Calculated properties

HSE06 on r2SCAN geometries run on Si₃Ge (space group P-4m2) in which V replaces 6.25% of the Ge atoms (7.5×10²⁰ cm⁻³), ordered alloy, periodic array of neutral dopants, at the undoped r2SCAN lattice, no spin-orbit coupling (remark: not checked against measurements) finished: energy of the electron valley a fraction 0.33 from Γ toward Z, referenced to the CBM, undoped host = 0.179 eV
LAK on r2SCAN geometries run on Si₃Ge (space group P-4m2) in which Cd replaces 2.08% of the Si atoms (7.5×10²⁰ cm⁻³), ordered alloy, periodic array of neutral dopants, site beside 2 Si and 2 Ge, at the undoped r2SCAN lattice, site symmetry mm2, no spin-orbit coupling (remark: not checked against measurements; another form is close in energy, and other methods may prefer it; its carriers are neither clearly free nor bound) finished: energy of the electron valley a fraction 0.33 from Γ toward Z, referenced to the CBM, undoped host = 0.156 eV, doping-induced change in the energy of the electron valley at 0.33 along the Γ→Z line above the conduction band edge = 0.013 eV
TASK on r2SCAN geometries run on Si₃Ge (space group P-4m2) in which In replaces 0.521% of the Si atoms (1.9×10²⁰ cm⁻³), ordered alloy, periodic array of neutral dopants, site beside 2 Si and 2 Ge, at the undoped r2SCAN lattice, site symmetry mm2, no spin-orbit coupling (remark: not checked against measurements; another form is close in energy, and other methods may prefer it) finished: energy of the electron valley a fraction 0.33 from Γ toward Z, referenced to the CBM, undoped host = 0.254 eV, doping-induced change in the energy of the electron valley at 0.33 along the Γ→Z line above the conduction band edge = 0.002 eV